Calculated properties

At the TM level, In3 Mg4 in P63/m, no. 176 shows a density of states within about 0.4 eV of the Fermi level of 0.406 states/eV per atom.
At the DFT (PBEsol) level, a Fe-on-Cu substitution (Fe_Cu) in Cu2 Ga1 Ni3 in P-3m1, no. 164 (1 of 12 replaced) shows a density of states within about 0.4 eV of the Fermi level of 0.555 states/eV per atom, a spin polarisation near the Fermi level of -10.63 %, a net spin moment of the cell of 3.976 μB and a largest spin moment on one atom of 2.805 μB.
At the DFT (PBEsol) level, C4 Cr1 Nb3 in Pm-3m, no. 221 shows a density of states within about 0.4 eV of the Fermi level of 0.434 states/eV per atom, a spin polarisation near the Fermi level of 13.17 % and a largest spin moment on one atom of 1.952 μB.
At the r2SCAN+rVV10 level, an Al-on-Ga substitution (Al_Ga) (4-fold site) in Au4 Ba2 Ga3 Zn1 in C222, no. 21 (1 of 9 replaced) shows a density of states within about 0.4 eV of the Fermi level of 0.505 states/eV per atom.
At the rVV10 level, a neutral Te-on-Ge antisite defect (Te_Ge) (site 2 of 3) in Ge3 Sb2 Se2 Te4 in Cm, no. 8 (33-site supercell) (remark: doubtful: it relaxed to a cell whose proportions differ from the given one's by over 8%) shows a density of states within about 0.4 eV of the Fermi level of 0.327 states/eV per atom.
According to r2SCAN+SOC, the neutral S self-interstitial (S_i) in S2 Se1 Y3 in P-3m1, no. 164 (24-site supercell) has a density of states within about 0.4 eV of the Fermi level of 0.407 states/eV per atom.
At the WC level, C54 TiSi2 shows a density of states within about 0.4 eV of the Fermi level of 0.365 states/eV per atom.
According to DFT (PBEsol), a Mg-on-Ti substitution (Mg_Ti) in Mn4 Ti1 W1 in F-43m, no. 216 (1 of 4 replaced) has a density of states within about 0.4 eV of the Fermi level of 1.354 states/eV per atom.
At the DFT (PBEsol) level, a P-on-N substitution (P_N) in N2 Sc3 Sn1 in P63/mmc, no. 194 (1 of 12 replaced) shows a density of states within about 0.4 eV of the Fermi level of 0.262 states/eV per atom.
At the r2SCAN+rVV10+SOC level, Ga1 Zn1 Zr4 in I422, no. 97 shows a density of states within about 0.4 eV of the Fermi level of 0.937 states/eV per atom.
At the HSE06 hybrid DFT level, Cu2 Ge2 Mg2 Y1 in R-3m, no. 166 shows a density of states within about 0.4 eV of the Fermi level of 0.165 states/eV per atom.
According to optB88-vdW, Al2 Ga1 Pb1 Pt12 in I4/mmm, no. 139 has a density of states within about 0.4 eV of the Fermi level of 0.565 states/eV per atom.
According to HSE06 hybrid DFT, a Bi-on-Ge substitution (Bi_Ge) in Ge2 Ir1 Ni1 Si2 in R-3m, no. 166 (1 of 8 replaced) has a density of states within about 0.4 eV of the Fermi level of 0.213 states/eV per atom.
At the HSE06 hybrid DFT level, a neutral vacant Zr site (Va_Zr) (8-fold site) in Co1 Si3 Zr3 in C2/m, no. 12 (42-site supercell) shows a density of states within about 0.4 eV of the Fermi level of 0.407 states/eV per atom.
According to DFT (PBEsol), a Hf-on-Zr substitution (Hf_Zr) in Ga2 Zr1 in Cmmm, no. 65 (25% Hf-doped) (remark: doubtful: the k-mesh, or the interpolation on it, may be too coarse) has a density of states within about 0.4 eV of the Fermi level of 0.343 states/eV per atom.
According to DFT (PBEsol), a neutral vacant Y site (Va_Y) (14-fold site) in Ag1 Cu2 Y5 in I4/mcm, no. 140 (32-site supercell) has a density of states within about 0.4 eV of the Fermi level of 1.189 states/eV per atom.
At the HSE06 hybrid DFT level, neutral interstitial Li (Li_i) in F6 K3 Zn1 in I4/m, no. 87 (30-site supercell) shows a density of states within about 0.4 eV of the Fermi level of 0.391 states/eV per atom.
At the DFT (PBEsol) level, neutral interstitial C (C_i) in Al3 Ca2 Pt1 in R-3m, no. 166 (24-site supercell) shows a density of states within about 0.4 eV of the Fermi level of 0.451 states/eV per atom.
At the mBEEF level, Al1 Cu1 Pt2 in Pmmm, no. 47 shows a density of states within about 0.4 eV of the Fermi level of 0.239 states/eV per atom.
According to r2SCAN meta-GGA, an Ag-on-Rh substitution (Ag_Rh) (site 2 of 2) in Hf1 Rh6 Sb1 in P4/mmm, no. 123 (1 of 24 replaced) has a density of states within about 0.4 eV of the Fermi level of 0.698 states/eV per atom.
At the r2SCAN meta-GGA level, a neutral Mo-on-W antisite defect (Mo_W) (site 3 of 3) in Mo1 W1 in Amm2, no. 38 (36-site supercell) shows a density of states within about 0.4 eV of the Fermi level of 0.549 states/eV per atom.
According to r2SCAN+SOC, a Ge-on-Sn substitution (Ge_Sn) in N1 Sn1 Zr3 in Cmcm, no. 63 (1 of 6 replaced) has a density of states within about 0.4 eV of the Fermi level of 0.454 states/eV per atom.
According to r2SCAN meta-GGA, a W-on-Mo substitution (W_Mo) (site 2 of 4) in Mo7 Ta1 in R-3m, no. 166 (1 of 28 replaced) has a density of states within about 0.4 eV of the Fermi level of 0.487 states/eV per atom.
At the DFT (PBEsol) level, Ti substituting for Mn in La2MnIr3P4 in P-4m2 (1 in 4) shows a density of states within about 0.4 eV of the Fermi level of 0.509 states/eV per atom, a spin polarisation near the Fermi level of -8.45 %, a net spin moment of the cell of 8.672 μB and a largest spin moment on one atom of 2.725 μB.
At the r2SCAN+SOC level, a Sr-on-Ca substitution (Sr_Ca) (14-fold site) in Au3 Ca2 In2 Pd1 in P3m1, no. 156 (1 of 8 replaced) shows a density of states within about 0.4 eV of the Fermi level of 0.418 states/eV per atom.
At the BLYP level, a S-on-Se substitution (S_Se) (3-fold site) in Cu1 Pt4 Se8 in R-3m, no. 166 (1 of 16 replaced) shows a density of states within about 0.4 eV of the Fermi level of 0.269 states/eV per atom.
According to optB88-vdW, Ba2 Pd1 Sr1 in Immm, no. 71 has a density of states within about 0.4 eV of the Fermi level of 0.685 states/eV per atom.
At the optPBE-vdW level, Co substituting for In (site 1 of 2) in In3Te4 in R-3m (1 in 12) shows a density of states within about 0.4 eV of the Fermi level of 0.379 states/eV per atom.
According to DFT (PBEsol), a neutral vacant Pd site (Va_Pd) (5-fold site) in Ga1 Ge1 La1 Pd2 in P4/nmm, no. 129 (30-site supercell) has a density of states within about 0.4 eV of the Fermi level of 0.694 states/eV per atom.
According to r2SCAN meta-GGA, a neutral Ru-on-Nb antisite defect (Ru_Nb) in Nb2 Ru3 Y1 in P4/mmm, no. 123 (24-site supercell) has a density of states within about 0.4 eV of the Fermi level of 0.801 states/eV per atom.
According to DFT-LDA, Bi2 Cu2 La1 O4 S2 in C2/m, no. 12 has a density of states within about 0.4 eV of the Fermi level of 0.366 states/eV per atom.
According to DFT (PBEsol), a Ta-on-Ti substitution (Ta_Ti) in C4 Hf3 Ti1 in C2/m, no. 12 (1 of 6 replaced) has a density of states within about 0.4 eV of the Fermi level of 0.164 states/eV per atom.